DFT results

Task: estimate the PBEsol result for a (100)-oriented ZrTiSn surface (space group No. 129) (9.9 Å film).
Answer: E_surf 2.04 J m-2

Q: What does vdW-DF give for TiNb₃Al₁₂ (space group No. 229) (remark: doubtful: it includes the strain energy of another functional's geometry)?
A: The ΔE_mix vs. Pm3̄m TiAl₃ and Pm3̄m NbAl₃ is -1.792 meV atom⁻¹.

Task: estimate the HSE12s result for a neutral Pt interstitial in SnPt4Se10 (space group P-3m1) (45-atom cell) (remark: doubtful: the cells may differ in a second way, such as a distortion that only some of them made, so their differences needn't come from the stated change).
Answer: N(E) within ~0.4 eV of EF 0.123 states/eV per atom

Task: estimate the HSE06 result for the (001) surface of Ti2IrGe2 (space group C2/m) (8.4 Å film) (remark: doubtful: it includes the strain energy of another functional's geometry).
Answer: E_surf 1.44 J m-2

Task: estimate the HSE06 result for zinc-blende beryllium polonide.
Answer: longitudinal wave velocity of the polycrystalline aggregate 3.704 km s⁻¹, transverse acoustic velocity vT in polycrystalline form 2.216 km s⁻¹ and Debye temperature derived from elastic moduli 250.1 K

Task: estimate the r2SCAN result for the V_Pd[0] defect in Na₂PdO₃ (space group No. 12) (36-atom cell, from the pure elements).
Answer: formation energy 6.28 eV

Task: estimate the HSE06 result for the (100) surface of SrRuSn3 (space group I4mm) (9.6 Å film).
Answer: calculated band gap 0.00 eV

Task: estimate the PBEsol result for the O_N defect (next to 3 In and 1 Y) in InYAl₂N₄ (space group No. 156) (under +3% of biaxial strain in the (0001) plane (on the ordered crystal's own axes), 25% O).
Answer: cell length a 3.472 Å, c-axis lattice parameter 10.81 Å, average bond length at the dopant site (4 nearest neighbors) 2.246 Å and volumetric strain based on volume per atom 1.921 %

Task: estimate the r2SCAN+rVV10 result for a sheet of Ca2MnBr6 (space group C2/m) (2 layers).
Answer: cleavage energy 0.18 J m-2

Q: What does r2SCAN+D3(BJ)-ATM give for a (112̄0)-oriented K₄BeP₂ surface (space group No. 166) (13.8 Å film)?
A: The IP is 2.74 eV.

Task: estimate the r2SCAN result for K₄Mg₄As₂BiSb (space group No. 107) (remark: doubtful).
Answer: hole effective mass mh* harmonically averaged over directions 0.566 m₀

Q: What does optB88-vdW give for a (101̄0)-oriented RhNiP surface (space group No. 189) (5.1 Å film)?
A: The N(E) within ~0.2 eV of EF is 0.769 states/eV per atom.